* BN in F-43m, recoiling B atom, bonded to 4 N, 184-atom cell at 0 K, kicked about 3° off [111], 3° from pointing at a bonded neighbour, on a line that passes 0.1 Å from the N atom 1.6 Å ahead: r²SCAN molecular dynamics peak displacement of the struck atom (11.9 eV recoil) 0.66 Å, peak displacement of the struck atom (17.2 eV recoil) 0.80 Å, peak displacement of the struck atom (24.8 eV recoil) 0.92 Å, peak displacement of the struck atom (29.7 eV recoil) 0.95 Å, peak displacement of the struck atom (35.7 eV recoil) 0.88 Å, peak displacement of the struck atom (39.1 eV recoil) 0.84 Å
* HfO2, recoiling Hf atom, monoclinic baddeleyite structure, axes a < b < c, β = 99°, bonded to 7 O, 192-atom cell at 0 K, kicked along [-0.6 -0.44 1], 25° from pointing at a bonded neighbour, on a line that passes 0.9 Å from the O atom 2.0 Å ahead: r²SCAN molecular dynamics peak displacement of the struck atom (35.7 eV recoil) 2.58 Å, peak displacement of the struck atom (42.8 eV recoil) 2.91 Å, peak displacement of the struck atom (51.4 eV recoil) 3.28 Å